formula; symmetry; system; method; quadrupole coupling eQVzz/h of ²⁷Al [MHz]; field-gradient asymmetry η; net spin on the atom (in its Voronoi cell) [electrons]; net s spin on the atom (in its PAW sphere) [electrons]; net p spin on the atom (in its PAW sphere) [electrons]; net d spin on the atom (in its PAW sphere) [electrons]
α-aluminum oxide; R-3c, #167; Sc substitutional on Al, charge +1, spin 1/2, about C1 symmetry, nucleus: Al with 6 O at 1.82 to 2.01 Å, 2.01 Å from the atom with the most spin; HSE06; 3.81; 0.73; -0.005; -0.001; -0.002; -0.001